[harmonic transition-state theory on optB88-vdW//rev-vdW-DF2] reaction Ru(tmm)(CO)3* → Ru(tmm)(CO)2* + CO* on Ru(0001) precovered with 1.9 tmm per nm², 1.59 nm² cell, tmm: trimethylenemethane (remark: the same calculation in rev-vdW-DF2 missed its lab check on clean surfaces' barriers; may be too fast, as any rise to the separated fragments isn't counted): log10(kf/s⁻¹) at 200 °C = 11.7, log10(kf/s⁻¹) at 300 °C = 11.8, log10(kf/s⁻¹) at 400 °C = 12.0, log10(reaction probability per collision from the gas) at 300 °C, site blocking by the layer ignored = 0.0
[harmonic transition-state theory on RPBE//rev-vdW-DF2] reaction CH4* → CH3* + H* on Al/Ni-terminated NiAl(110) precovered with 8.5 CH3 per nm², surface cell area 0.94 nm² (remark: the barrier may be too high, as the path starts above the reactants' lowest state): log10(kf/s⁻¹) at 200 °C = -22.1, log10(kf/s⁻¹) at 300 °C = -16.6, log10(kf/s⁻¹) at 400 °C = -12.7, log10 of the reverse rate constant in s⁻¹ at 300 °C, per site at unit coverages = 6.5, log10(reaction probability per collision from the gas) at 300 °C, site blocking by the layer ignored = -29.9
[harmonic transition-state theory on r2SCAN+rVV10//rev-vdW-DF2] reaction Ni(tmeda)Cl2* → Ni(tmeda)Cl* + Cl* on Ni/Si-terminated NiSi(111), tmeda: tetramethylethylenediamine (remark: the same calculation in rev-vdW-DF2 missed its lab check on barriers; may be bound too weakly, as this method favours another spin; it probably has a faster way to split; further bonds break past the saddle): log10(kf/s⁻¹) at 200 °C = 10.8, log10(kf/s⁻¹) at 300 °C = 11.1, log10(kf/s⁻¹) at 400 °C = 11.3, log10 of the reverse rate constant in s⁻¹ at 300 °C, per site at unit coverages = -5.2, log10 of the reactive sticking coefficient at 300 °C = 0.0
[harmonic transition-state theory on r2SCAN+rVV10//rev-vdW-DF2] elementary step AlBr2I* + * → AlBr2* + I* on Al3Ti(110) with Al termination (remark: the same calculation in rev-vdW-DF2 missed its lab check on barriers; no saddle was found on the path): log10(kf/s⁻¹) at 200 °C = 12.8, log10(kf/s⁻¹) at 300 °C = 13.0, log10(kf/s⁻¹) at 400 °C = 13.1, log10 of the reverse rate constant in s⁻¹ at 300 °C, per site at unit coverages = 12.4, log10 of the reactive sticking coefficient at 300 °C = 0.0
[harmonic transition-state theory on r2SCAN+rVV10//rev-vdW-DF2] the reaction AlCl* → Al* + Cl* on Mo(321) (remark: the same calculation in rev-vdW-DF2 missed its lab check on barriers): log10(kf/s⁻¹) at 200 °C = 11.3, log10(kf/s⁻¹) at 300 °C = 11.5, log10(kf/s⁻¹) at 400 °C = 11.6, log10 of the reverse rate constant in s⁻¹ at 300 °C, per site at unit coverages = 7.2, log10 of the reactive sticking coefficient at 300 °C = 0.0
[harmonic transition-state theory on RPBE//rev-vdW-DF2] the reaction Al(CH3CH(CH2)CH3)3F* → Al(CH3CH(CH2)CH3)2F* + CH3CH(CH2)CH3* on Al-terminated γ-TiAl(110): log10(kf/s⁻¹) at 200 °C = 6.7, log10(kf/s⁻¹) at 300 °C = 7.9, log10(kf/s⁻¹) at 400 °C = 8.7, log10 of the reverse rate constant in s⁻¹ at 300 °C, per site at unit coverages = 6.1
[harmonic transition-state theory on optB88-vdW//rev-vdW-DF2] dissociation of adsorbed SiCl3 into adsorbed SiCl2 and an adsorbed Cl atom on Ni-terminated δ-Ni2Si(100) (axes b < a < c) (remark: the same calculation in rev-vdW-DF2 missed its lab check on barriers): log10(kf/s⁻¹) at 200 °C = 8.7, log10(kf/s⁻¹) at 300 °C = 9.3, log10(kf/s⁻¹) at 400 °C = 9.8, log10 of the reverse rate constant in s⁻¹ at 300 °C, per site at unit coverages = 8.6
[harmonic transition-state theory on optB88-vdW//rev-vdW-DF2] SiHI3* dissociation into SiHI2* and I* on the Si-terminated C49-TiSi2(021) surface (a < c < b) (remark: the same calculation in rev-vdW-DF2 missed its lab check on barriers; the saddle is mainly another motion than the bond's breaking): log10(kf/s⁻¹) at 200 °C = 11.0, log10(kf/s⁻¹) at 300 °C = 11.3, log10(kf/s⁻¹) at 400 °C = 11.4, log10 of the reactive sticking coefficient at 300 °C = -0.2
[harmonic transition-state theory on RPBE//rev-vdW-DF2] reaction Mo((CH3)3CN)2(N(CH3)2)2* → Mo((CH3)3CN)2(N(CH3)2)* + N(CH3)2* on Si-terminated tetragonal MoSi2(112) precovered with 15.7 Si per nm², surface cell area 1.65 nm² (remark: the surface itself rearranges; the layer rearranges into a lower form than its reference; the search may have missed a lower arrangement of the layer; the layer is metastable; may be too fast, as any rise to the separated fragments isn't counted): log10(kf/s⁻¹) at 200 °C = 8.1, log10(kf/s⁻¹) at 300 °C = 8.9, log10(kf/s⁻¹) at 400 °C = 9.4, log10 of the reactive sticking coefficient at 300 °C = -10.3
[harmonic transition-state theory on rev-vdW-DF2] the reaction TaCl5* + H* → TaCl4* + HCl* on N-terminated ε-TaN(10-11) (remark: this method missed its lab check on barriers; a much lower path may exist; probably too high; only an estimate, as no saddle converged; a reactant or product has no intact minimum): lg(kf/s⁻¹) at 200 °C, site-normalised, unit coverages = -10.3, lg(kf/s⁻¹) at 300 °C, site-normalised, unit coverages = -6.0, lg(kf/s⁻¹) at 400 °C, site-normalised, unit coverages = -3.0
[harmonic transition-state theory on r2SCAN+rVV10//rev-vdW-DF2] the reaction CH3C(N)CH2O* → CH3C(N)CHO* + H* on Cu(111) (remark: the same calculation in rev-vdW-DF2 missed its lab check on barriers): log10(kf/s⁻¹) at 200 °C = 4.0, log10(kf/s⁻¹) at 300 °C = 5.5, log10(kf/s⁻¹) at 400 °C = 6.6, log10 of the reverse rate constant in s⁻¹ at 300 °C, per site at unit coverages = 6.4
[harmonic transition-state theory on RPBE//rev-vdW-DF2] *CoCl2 + *Al → *AlCl + *CoCl on Co(0001) (remark: the saddle has no imaginary mode on a rigid slab; the saddle is only one stage's, and another may be higher; DFT didn't follow the whole path): lg(kf/s⁻¹) at 200 °C, site-normalised, unit coverages = 12.1, lg(kf/s⁻¹) at 300 °C, site-normalised, unit coverages = 12.2, lg(kf/s⁻¹) at 400 °C, site-normalised, unit coverages = 12.3, log10 of the reverse rate constant in s⁻¹ at 300 °C, per site at unit coverages = 1.7